compound & symmetry & system & functional & calculated VBM–CBM gap [eV] \\
\hline
BiSnIn (11-20) & No. 156 & 6.8 Å slab & HSE06 hybrid DFT & 0.0 \\